Simulation summary

Formula  Symmetry  Case  Method  Calculated VBM–CBM gap [eV]  measured
AlGa3O4  C2  -  r2SCAN  2.82  -
BaGaPO  P3m1  -  B1WC  2.49  -
Ga6N2Sb3As  P1  -  HSE06  0.00  -
Al₄Se₃S₃  Cm  +0.5% [001] uniaxial strain  HSE06+D3(BJ)  2.24  -
Ga₂S₅  C2/m  -  r2SCAN+D4  1.66  -
In₂AlGaSe₆  P1  at 2 gigapascals  HSE06  1.96  -
AgInC₄N₄  P-43m  -  B3PW91  6.08  -
Ga2AsSb  P-4m2  +0.75% biaxial strain in the (001) plane  LDA  0.00  unstrained GaAs0.5Sb0.5 (alloy, F-43m): band gap 0.81 eV